{"formula": "β-Si₃N₄(0001) surface with 6.0 NH₂ and 6.0 NH groups per nm²", "case": "surface N atom (bonded to H and Si, and to Si of the adsorbate; accepting an H bond from N, donating an H bond to N; level with the adsorbate-free surface's top heavy atom) beside the adsorbed product of the step N-SiH(NMe2)2* + H → N-SiH(NMe2)(NMeCH2)* + H2 (earlier: SiH(NMe2)3 binds at N-H and loses NMe2 as HNMe2), adsorbate coverage of 0.67 per nm²", "xc": "r²SCAN ΔSCF on r²SCAN+rVV10 geometries", "remark": "its lab check passed, but had no case like this; the product may have lower forms", "binding energy Eb of the nitrogen 1s level with respect to the vacuum level of the surface without adsorbates (calibrated to one measured line) [eV]": 401.26, "N 1s relative binding energy (substrate line set to zero) [eV]": 0.84, "initial-state N 1s chemical shift referenced to the substrate signal [eV]": 0.47, "final-state component of the N 1s CLS (referenced to the substrate line) [eV]": 0.37}
{"formula": "bare, unpassivated (1̄11) surface of the monoclinic polymorph of ZrO₂", "case": "N atom (bonded to 2 C and Ti, and to Zr of the surface; one of 2 alike) of intact adsorbed Ti(NMe2)4, adsorbate coverage of 0.75 per nm²", "xc": "HSE06 ΔSCF on r²SCAN+rVV10 geometries", "remark": "its lab check passed, but had no case like this", "binding energy Eb of the nitrogen 1s level with respect to the vacuum level of the surface without adsorbates (calibrated to one measured line) [eV]": 402.73}
{"formula": "NH-terminated TiN(111) (1 ML of NH on the sites of the next N layer)", "case": "surface N atom (bonded to H and 3 Ti, and to Zn of the adsorbate; 0.1 Å above the adsorbate-free surface's top heavy atom; one of 2 alike) beside the adsorbed product of the step N-H* + ZnEt2 → N-ZnEt* + C2H6, adsorbate coverage of 1.08 per nm²", "xc": "PBEsol ΔSCF on r²SCAN+rVV10 geometries", "remark": "its lab check passed, but had no case like this; an idealized termination; the product may have lower forms", "N 1s binding energy (referenced to the Fermi level, calibrated to one measured line) [eV]": 397.00, "N 1s relative binding energy (substrate line set to zero) [eV]": -0.44}
{"formula": "pristine p(2×2)-reconstructed Si(100) with buckled dimers", "case": "N atom (in C8H21N2Si; bonded to H, C and Si, and to Si of the surface) of reacted SiH2(NHtBu)2 (split into C8H21N2Si (on Si) and H (on Si)), adsorbate coverage of 0.42 per nm²", "xc": "HSE06 ΔSCF on r²SCAN+rVV10 geometries", "remark": "its lab check passed, but had no case like this; other products may be lower", "binding energy Eb of the nitrogen 1s level with respect to the vacuum level of the surface without adsorbates (calibrated to one measured line) [eV]": 404.78}